Computed values

formula	space group	case	theory	result
(100)-oriented monoclinic Pt2IrMo3 surface	P2/m	9.7 Å slab	DFT-PBEsol	surface energy σ 2.71 J m-2
tetragonal Sn2GaSb	I-42d	-	DFT-PBEsol	electronic DOS in a window of about ±0.4 eV centered on the Fermi energy 0.109 states/eV per atom